harmonic transition-state theory on optB88-vdW//rev-vdW-DF2 gives the reaction Rh(acac)(CO)2* → Rh(acac)(CO)* + CO* on Rh(211) precovered with 1.7 acac per nm² (1.78 nm² cell, acac: acetylacetonate) (remark: the same calculation in rev-vdW-DF2 missed its lab check on clean surfaces' barriers; any barrier to entering the layer is left out; may be too fast, as any rise to the separated fragments isn't counted) a decadic logarithm of the reactive sticking coefficient at 300 °C in the absence of blocking by the layer of 0.0.